Relaxed structures from a DFT study of Zn on Ga's site at the As core of the perfect 60° dislocation in GaAs (F-43m)

They can include metastable forms and reference structures, such as a clean host or a free molecule. Learned potentials proposed many of the starting structures, and made any amorphous part.

The defect in the dipole's cell (As288Ga287Zn, net moment 1 μB), relaxed in r2SCAN:
576
Lattice="18.9511 -19.7375 -0.8986 22.6495 19.7375 0.508 0 0 16.0337" pbc="T T T"
As 24.826 -0.433 -0.215
As 23.019 -3.708 0.024
Ga 18.348 -2.878 0.016
Ga 25.324 -2.869 0.025
Ga 23.183 -6.171 0.146
As 16.11 -3.75 0.099
As 20.649 -16.86 0.198
Ga 23.028 -16.024 0.197
As 23.193 -13.557 0.23
As 25.609 -10.272 0.233
Ga 20.931 -9.452 0.219
As 20.877 -6.992 0.164
As 27.959 -6.915 0.214
Ga 16.275 -6.191 0.219
As 30.338 -3.432 0.193
Ga 11.634 -3.061 0.191
Ga 16.128 -16.041 0.256
As 16.282 -13.588 0.314
Ga 25.556 -12.763 0.252
Ga 18.584 -12.742 0.256
As 18.628 -10.286 0.259
Ga 27.954 -9.433 0.28
Ga 30.301 -5.988 0.277
Ga 14.082 -9.506 0.379
As 14.031 -7.09 0.382
As 11.789 -10.294 0.495
Ga 32.877 -2.738 0.491
Ga 9.483 -6.362 0.591
As 7.168 -7.046 0.7
As 9.465 -3.967 0.693
As 40.43 -0.438 0.652
As 33.504 -0.318 0.731
Ga 35.914 0.444 0.684
As 36.464 2.866 0.827
Ga 5.178 -2.854 0.855
Ga 34.447 7.038 0.948
As 5.754 -0.433 1.042
Ga 1.202 0.441 1.034
Ga 32.141 3.967 1
As 32.134 6.355 1.049
Ga 8.187 0.387 1.082
As 8.843 2.784 1.133
As 29.904 3.108 1.138
Ga 29.819 10.282 1.148
Ga 27.565 7.075 1.233
As 27.526 9.496 1.245
Ga 11.388 3.524 1.31
As 11.314 6.049 1.282
As 25.317 6.189 1.35
Ga 13.662 6.941 1.341
As 13.661 9.459 1.284
Ga 22.976 10.282 1.345
Ga 25.334 13.589 1.327
Ga 25.448 3.744 1.413
As 18.409 6.157 1.415
Ga 20.714 6.985 1.406
As 20.672 9.446 1.375
Ga 16.007 10.279 1.353
As 23.03 12.739 1.371
As 16.066 12.766 1.354
Ga 18.427 13.56 1.392
As 25.508 16.044 1.404
As 16.257 2.841 1.482
As 23.214 2.861 1.511
Ga 18.558 3.689 1.504
As 18.623 16.023 1.451
Ga 20.998 16.863 1.455
As 14.45 -0.538 1.637
Ga 16.674 0.388 1.708
As 21.379 -0.439 1.781
As 28.274 -0.356 1.781
Ga 23.631 0.424 1.751
As 19.527 -3.717 2.039
Ga 21.801 -2.881 2.001
As 26.607 -3.654 2.073
Ga 14.934 -2.917 2.079
Ga 28.951 -2.769 2.127
Ga 30.27 0.904 2.067
As 17.205 -16.887 2.246
Ga 19.54 -16.022 2.21
Ga 22.043 -12.732 2.234
As 22.097 -10.267 2.226
Ga 24.426 -9.451 2.228
As 17.425 -7.012 2.224
As 24.391 -6.975 2.167
Ga 19.704 -6.171 2.162
Ga 26.718 -6.134 2.195
As 19.714 -13.564 2.252
Ga 15.188 -12.741 2.335
As 29.118 -10.302 2.309
Ga 17.489 -9.459 2.268
As 31.477 -6.881 2.313
As 12.717 -3.795 2.28
As 15.21 -10.31 2.365
Ga 12.858 -6.224 2.359
Ga 10.643 -9.515 2.518
Ga 33.855 -6.119 2.454
As 34.015 -3.635 2.502
As 10.615 -7.113 2.572
Ga 36.451 -2.862 2.561
Ga 6.082 -6.207 2.732
As 36.97 -0.432 2.676
Ga 39.352 0.418 2.662
As 6.175 -3.773 2.829
Ga 8.479 -3.089 2.761
Ga 32.573 0.73 2.779
Ga 35.466 3.788 2.851
As 35.544 6.209 2.931
As 2.289 -0.416 3.024
Ga 4.676 0.435 3.048
As 33.175 3.085 2.972
As 9.111 -0.729 3.051
As 5.213 2.866 3.095
Ga 7.659 3.63 3.138
Ga 31 7.117 3.076
As 30.969 9.52 3.13
Ga 28.763 3.905 3.16
As 7.763 6.121 3.166
As 28.722 6.312 3.219
Ga 10.137 6.913 3.262
As 24.116 9.458 3.341
Ga 12.49 10.327 3.268
Ga 26.398 10.307 3.266
As 26.432 12.743 3.312
As 12.685 2.719 3.35
As 26.6 2.915 3.423
Ga 15.003 3.646 3.447
As 14.885 6.132 3.369
As 21.885 6.162 3.414
Ga 17.212 6.972 3.405
Ga 24.164 7.008 3.358
As 17.183 9.449 3.365
Ga 19.512 10.266 3.379
As 19.574 12.731 3.393
Ga 21.903 13.564 3.385
As 22.1 16.022 3.447
Ga 24.436 16.89 3.423
Ga 13.208 0.253 3.53
As 19.769 2.86 3.535
Ga 22.041 3.705 3.499
Ga 20.164 0.413 3.739
Ga 27.047 0.5 3.734
As 17.906 -0.441 3.754
As 24.829 -0.431 3.797
As 23.021 -3.707 4.034
Ga 18.331 -2.877 4.014
Ga 25.325 -2.868 4.034
As 16.092 -3.751 4.099
As 20.65 -16.861 4.203
Ga 23.03 -16.024 4.202
As 23.193 -13.557 4.237
As 25.61 -10.272 4.243
Ga 20.932 -9.452 4.228
As 20.878 -6.992 4.173
As 27.959 -6.915 4.225
Ga 16.267 -6.191 4.224
Ga 23.184 -6.171 4.156
As 30.338 -3.433 4.202
Ga 16.128 -16.043 4.264
As 16.284 -13.591 4.322
Ga 25.556 -12.763 4.264
Ga 18.584 -12.741 4.264
As 18.628 -10.285 4.267
Ga 27.954 -9.433 4.294
Ga 30.301 -5.989 4.287
Ga 14.067 -9.469 4.365
As 14.003 -7.041 4.35
Ga 11.659 -3.027 4.363
As 11.172 -0.651 4.401
As 11.786 -10.284 4.5
Ga 32.876 -2.738 4.5
Ga 9.476 -6.365 4.607
As 7.165 -7.049 4.715
As 9.481 -3.981 4.727
As 40.428 -0.44 4.652
As 33.504 -0.318 4.739
Ga 35.914 0.444 4.691
As 36.465 2.866 4.835
Ga 5.18 -2.857 4.861
Ga 8.176 0.334 5.044
Ga 1.199 0.441 5.028
Ga 32.142 3.971 5.007
Ga 34.448 7.046 4.954
As 5.737 -0.443 5.052
As 8.837 2.75 5.143
As 29.906 3.111 5.146
As 32.135 6.36 5.057
Ga 27.564 7.075 5.241
Ga 29.818 10.281 5.157
Ga 11.371 3.458 5.306
As 11.32 6.009 5.28
Ga 13.656 6.927 5.35
As 13.659 9.449 5.293
As 27.526 9.496 5.255
Ga 25.336 13.588 5.333
Ga 25.446 3.744 5.421
As 18.408 6.154 5.424
As 25.316 6.188 5.358
Ga 20.713 6.983 5.414
As 20.671 9.445 5.383
Ga 16.004 10.273 5.361
Ga 22.976 10.281 5.353
As 23.031 12.738 5.378
As 16.064 12.761 5.362
Ga 18.424 13.557 5.4
As 25.51 16.04 5.408
As 16.258 2.838 5.497
As 23.212 2.861 5.519
Ga 18.559 3.688 5.515
As 18.621 16.02 5.457
Ga 20.996 16.861 5.46
As 14.457 -0.53 5.657
Ga 16.69 0.391 5.717
As 21.363 -0.439 5.784
As 28.279 -0.355 5.789
Ga 23.62 0.422 5.757
As 19.517 -3.715 6.039
Ga 21.794 -2.881 6.005
As 26.609 -3.653 6.081
Ga 14.939 -2.929 6.095
Ga 28.953 -2.768 6.136
Ga 30.273 0.907 6.076
Ga 19.541 -16.024 6.215
Ga 22.044 -12.734 6.242
As 22.097 -10.269 6.233
Ga 24.427 -9.452 6.236
As 17.42 -7.012 6.229
As 24.393 -6.976 6.175
Ga 19.699 -6.17 6.167
Ga 26.718 -6.133 6.203
As 17.207 -16.891 6.252
As 19.715 -13.566 6.259
Ga 15.185 -12.731 6.333
As 29.12 -10.321 6.315
Ga 17.486 -9.458 6.274
As 31.476 -6.887 6.321
As 15.202 -10.296 6.352
Ga 12.874 -6.275 6.387
As 12.754 -3.863 6.356
Ga 10.641 -9.52 6.53
Ga 33.853 -6.122 6.462
As 34.014 -3.637 6.51
As 10.614 -7.121 6.585
Ga 36.45 -2.864 6.568
Ga 6.076 -6.208 6.744
As 36.971 -0.434 6.682
Ga 39.353 0.416 6.666
As 6.164 -3.777 6.841
Ga 8.467 -3.09 6.779
Ga 32.576 0.732 6.787
Ga 35.468 3.79 6.858
As 35.543 6.212 6.936
As 2.262 -0.418 7.025
Ga 4.638 0.437 7.037
As 33.177 3.087 6.979
As 9.054 -0.725 7.096
As 5.208 2.862 7.1
Ga 7.659 3.616 7.145
Ga 30.999 7.115 7.085
As 30.967 9.516 7.139
Ga 28.763 3.904 7.168
As 7.763 6.11 7.172
As 28.721 6.311 7.227
Ga 10.143 6.883 7.265
As 24.114 9.455 7.349
Ga 12.488 10.318 7.277
Ga 26.395 10.305 7.275
As 26.427 12.74 7.321
As 12.671 2.704 7.363
As 26.6 2.914 7.431
As 14.879 6.121 7.379
As 21.883 6.159 7.423
Ga 17.207 6.965 7.415
Ga 24.161 7.006 7.367
As 17.179 9.443 7.373
Ga 19.508 10.262 7.387
As 19.571 12.728 7.4
Ga 21.9 13.562 7.391
Ga 24.432 16.886 7.426
Ga 13.157 0.243 7.548
As 19.766 2.857 7.546
Ga 14.993 3.634 7.461
Ga 22.04 3.703 7.509
As 22.096 16.019 7.452
Ga 27.047 0.499 7.739
As 17.894 -0.445 7.772
As 24.828 -0.432 7.8
Ga 20.156 0.411 7.751
As 23.019 -3.708 8.037
Ga 18.339 -2.881 8.026
Ga 25.324 -2.868 8.04
As 16.101 -3.751 8.115
As 20.647 -16.862 8.21
Ga 23.027 -16.025 8.207
As 23.192 -13.559 8.244
As 25.61 -10.275 8.25
Ga 20.931 -9.453 8.233
As 20.877 -6.992 8.177
As 27.96 -6.918 8.23
Ga 16.27 -6.194 8.236
Ga 23.183 -6.171 8.161
As 30.339 -3.433 8.21
Ga 16.129 -16.043 8.267
As 16.282 -13.59 8.32
Ga 25.557 -12.767 8.269
Ga 18.585 -12.744 8.27
As 18.628 -10.288 8.271
Ga 27.955 -9.438 8.296
Ga 30.301 -5.99 8.294
Ga 14.077 -9.499 8.376
As 14.021 -7.08 8.368
Ga 11.641 -3.043 8.382
As 11.13 -0.674 8.434
As 11.787 -10.292 8.51
Ga 32.878 -2.738 8.508
Ga 9.472 -6.372 8.619
As 7.161 -7.055 8.723
As 9.464 -3.991 8.745
As 40.422 -0.441 8.662
As 33.507 -0.318 8.747
Ga 35.918 0.444 8.699
As 36.465 2.866 8.841
Ga 5.161 -2.863 8.869
As 5.661 -0.442 9.048
Ga 1.189 0.441 9.036
Ga 32.141 3.967 9.015
Ga 34.447 7.04 8.963
Ga 8.072 0.307 9.071
As 32.134 6.355 9.065
As 8.811 2.721 9.154
As 29.905 3.107 9.153
Ga 27.563 7.073 9.249
Ga 29.814 10.276 9.166
Ga 11.351 3.417 9.33
As 11.317 5.983 9.294
As 13.656 9.44 9.301
As 27.523 9.492 9.263
Ga 25.327 13.584 9.341
Ga 25.446 3.743 9.429
As 18.403 6.148 9.434
As 25.315 6.187 9.366
Ga 13.65 6.915 9.36
Ga 20.709 6.979 9.423
As 20.667 9.441 9.391
Ga 16 10.268 9.369
Ga 22.972 10.277 9.361
As 23.024 12.734 9.386
As 16.062 12.758 9.37
Ga 18.422 13.554 9.407
As 25.496 16.034 9.416
As 16.25 2.828 9.51
As 23.213 2.86 9.528
Ga 18.553 3.681 9.526
As 18.618 16.019 9.465
Ga 20.992 16.86 9.466
As 14.409 -0.537 9.704
Ga 16.659 0.376 9.735
As 21.374 -0.441 9.786
As 28.275 -0.357 9.796
Ga 23.627 0.423 9.761
As 19.528 -3.718 10.047
Ga 21.801 -2.882 10.013
As 26.606 -3.655 10.088
Ga 14.944 -2.931 10.111
Ga 28.951 -2.77 10.143
Ga 30.272 0.903 10.081
Ga 19.54 -16.026 10.225
Ga 22.043 -12.735 10.25
As 22.095 -10.269 10.241
Ga 24.425 -9.453 10.242
As 17.428 -7.019 10.235
As 24.391 -6.976 10.182
Ga 19.705 -6.173 10.174
Ga 26.717 -6.135 10.209
As 17.204 -16.887 10.261
As 19.713 -13.567 10.268
Ga 15.191 -12.75 10.34
As 29.119 -10.316 10.319
Ga 17.491 -9.465 10.28
As 31.477 -6.885 10.328
As 12.771 -3.905 10.34
As 15.213 -10.321 10.359
Ga 12.877 -6.313 10.388
Ga 10.639 -9.532 10.539
Ga 33.854 -6.121 10.47
As 34.016 -3.636 10.518
As 10.609 -7.134 10.595
Ga 36.452 -2.863 10.577
As 36.973 -0.433 10.693
Ga 39.356 0.418 10.68
Ga 6.071 -6.211 10.75
As 6.16 -3.781 10.845
Ga 8.455 -3.061 10.785
Ga 32.575 0.729 10.794
Ga 35.467 3.785 10.866
As 35.544 6.206 10.945
As 2.244 -0.418 11.038
Ga 4.607 0.444 11.048
As 33.176 3.084 10.988
As 9.046 -0.711 11.08
As 5.2 2.863 11.108
Ga 30.997 7.108 11.093
As 30.965 9.508 11.147
Ga 7.655 3.616 11.15
Ga 28.762 3.9 11.175
As 7.76 6.11 11.18
As 28.719 6.306 11.235
Ga 10.138 6.892 11.264
Ga 12.488 10.321 11.282
Ga 26.393 10.302 11.283
As 26.423 12.738 11.329
As 12.668 2.669 11.404
As 26.599 2.912 11.439
As 14.876 6.114 11.388
As 21.883 6.159 11.431
Ga 17.204 6.962 11.424
Ga 24.161 7.005 11.374
As 17.177 9.44 11.382
As 24.112 9.454 11.357
Ga 19.506 10.261 11.395
As 19.568 12.726 11.409
Ga 21.896 13.56 11.399
Ga 24.418 16.885 11.432
Ga 14.988 3.624 11.479
Ga 22.04 3.704 11.517
As 22.087 16.018 11.461
As 19.768 2.857 11.554
Ga 13.292 0.237 11.734
Ga 20.173 0.411 11.749
Ga 27.045 0.497 11.748
As 17.918 -0.446 11.767
As 24.827 -0.433 11.809
As 23.019 -3.708 12.048
Ga 18.349 -2.881 12.031
Ga 25.324 -2.87 12.049
As 16.117 -3.761 12.117
As 20.646 -16.862 12.223
Ga 23.025 -16.026 12.218
Ga 20.931 -9.453 12.243
As 20.877 -6.993 12.188
As 27.959 -6.917 12.238
Ga 16.279 -6.203 12.24
Ga 23.183 -6.172 12.17
As 30.338 -3.433 12.218
Ga 16.129 -16.042 12.281
As 16.282 -13.589 12.337
As 23.192 -13.558 12.254
Ga 25.556 -12.764 12.276
Ga 18.584 -12.744 12.28
As 18.627 -10.288 12.283
As 25.608 -10.273 12.257
Ga 27.954 -9.436 12.302
Ga 30.301 -5.989 12.301
Ga 14.086 -9.526 12.377
As 14.04 -7.115 12.359
Ga 11.696 -3.204 12.399
As 11.789 -10.299 12.518
Ga 32.878 -2.738 12.516
As 11.239 -0.831 12.525
Ga 9.464 -6.388 12.628
As 7.152 -7.066 12.729
As 9.456 -4.005 12.738
As 40.427 -0.439 12.678
Ga 35.917 0.444 12.709
As 33.506 -0.318 12.755
Ga 5.148 -2.86 12.861
As 36.465 2.866 12.852
As 5.654 -0.436 13.048
Ga 8.053 0.324 13.025
Ga 32.14 3.965 13.024
Ga 34.447 7.035 12.972
Ga 1.198 0.441 13.06
As 32.133 6.352 13.074
As 8.814 2.728 13.161
As 29.904 3.106 13.162
Ga 29.811 10.266 13.173
Ga 11.365 3.47 13.349
As 11.312 6.014 13.293
Ga 27.561 7.068 13.257
As 13.658 9.45 13.307
As 27.519 9.487 13.271
Ga 25.326 13.585 13.347
Ga 25.446 3.74 13.437
As 18.408 6.156 13.442
As 25.313 6.184 13.374
Ga 13.653 6.929 13.366
Ga 20.713 6.984 13.43
As 20.669 9.445 13.399
Ga 16.003 10.274 13.377
Ga 22.973 10.279 13.369
As 23.024 12.735 13.394
As 16.064 12.762 13.378
Ga 18.424 13.557 13.417
As 25.486 16.037 13.42
As 16.259 2.832 13.522
As 23.212 2.859 13.536
Ga 18.555 3.69 13.533
As 18.621 16.021 13.476
Ga 20.995 16.862 13.479
Ga 16.734 0.381 13.745
As 14.515 -0.509 13.794
As 21.37 -0.44 13.799
As 28.275 -0.358 13.805
Ga 23.624 0.421 13.771
Ga 21.799 -2.881 14.023
As 19.525 -3.717 14.061
As 26.606 -3.655 14.097
Ga 14.971 -2.917 14.102
Ga 30.271 0.903 14.091
Ga 19.54 -16.024 14.236
As 17.425 -7.016 14.249
As 24.391 -6.976 14.191
Ga 19.703 -6.171 14.185
Ga 26.717 -6.135 14.218
Ga 28.951 -2.77 14.151
As 17.205 -16.887 14.273
As 19.713 -13.565 14.278
Ga 22.043 -12.734 14.259
As 22.096 -10.268 14.251
As 29.118 -10.309 14.328
Ga 17.488 -9.462 14.293
Ga 24.426 -9.452 14.251
As 31.477 -6.882 14.337
As 12.848 -4.005 14.344
Ga 15.188 -12.74 14.357
As 15.207 -10.308 14.384
Ga 12.915 -6.391 14.395
Ga 10.638 -9.535 14.547
Ga 33.855 -6.12 14.478
As 34.015 -3.635 14.527
As 10.62 -7.139 14.597
Ga 36.452 -2.862 14.587
As 36.972 -0.432 14.703
Ga 39.354 0.418 14.691
Ga 6.057 -6.233 14.755
As 6.106 -3.803 14.845
Ga 8.395 -3.138 14.771
Ga 32.574 0.729 14.803
Ga 35.467 3.786 14.876
As 33.175 3.084 14.997
As 35.544 6.208 14.956
As 11.254 -0.847 15.129
As 8.852 -0.738 15.068
As 2.276 -0.416 15.059
Ga 4.655 0.442 15.081
As 5.205 2.868 15.121
Ga 7.651 3.624 15.148
Ga 30.997 7.107 15.102
Ga 28.761 3.9 15.185
As 7.761 6.117 15.188
As 28.718 6.307 15.244
As 30.963 9.507 15.155
Ga 10.138 6.902 15.273
Ga 12.489 10.325 15.29
Ga 26.389 10.295 15.291
As 26.411 12.729 15.336
As 12.659 2.773 15.402
As 26.598 2.912 15.448
As 14.891 6.147 15.393
As 21.884 6.16 15.44
Ga 17.216 6.981 15.432
Ga 24.161 7.004 15.383
As 17.185 9.455 15.39
As 24.109 9.451 15.366
Ga 19.514 10.269 15.404
As 19.574 12.734 15.418
Ga 21.903 13.565 15.41
Ga 24.433 16.889 15.449
Ga 14.985 3.664 15.475
Ga 22.042 3.705 15.525
As 22.098 16.023 15.473
As 19.771 2.859 15.561
Zn 13.302 0.437 15.687
As 17.932 -0.443 15.8
Ga 20.181 0.414 15.774
Ga 27.045 0.498 15.757
